DFT results

## O vacancy near the interface of HfO2/SiO2 on Si(001) (model 2), 2.8 Å on the a-SiO₂ side of interface 3, the second one between SiO₂ and HfO₂, site bonded to 2 Si atoms
TASK results
remark: one site in one model; one charge is only metastable; the carrier is trapped on other atoms nearby; its rebonding leaves an atom further out short of a bond; the defect moves or rebonds away from this site; not converged with the cell's size; the same calculation in HSE06 missed its lab check
thermodynamic charge-state transition energy (+1/0) from the top of the silicon valence band: -2.59 eV

## an O vacancy with added 2 H near the interface of SiO2 on Si(001) (model 3), 1.8 Å into the amorphous SiO2 from interface 1
HSE results
remark: one site in one model; one charge is only metastable; the passivant doesn't stay bonded at the defect; its depth differs with its charge; this method missed its lab check
thermodynamic charge-state transition energy (+2/0) from the top of the silicon valence band: -1.11 eV
thermodynamic charge-state transition energy (+1/0) from the top of the silicon valence band: -2.83 eV

## interstitial H near the Si₃N₄/Si(111) interface, amorphous Si₃N₄ layer, 3.1 Å away from interface 2, bonded to 2 silicon atom(s) when the charge is +1 and 1 when it is -1
HISS results
remark: one site in one model; one charge is only metastable; includes a wider rearrangement of the stack; not converged with the cell's size; its depth differs with its charge; the same calculation in HSE06 missed its lab check
thermodynamic charge-state transition energy (+1/-1) from the top of the silicon valence band: 1.62 eV